DFT results

Q: What does DFT-LDA give for FeMo (Pm-3m, no. 221) (remark: doubtful: it includes the strain energy of another functional's geometry)?
A: The enthalpy of mixing ΔH_mix with respect to pure Im-3m molybdenum and Im-3m iron is 71.93 meV atom⁻¹.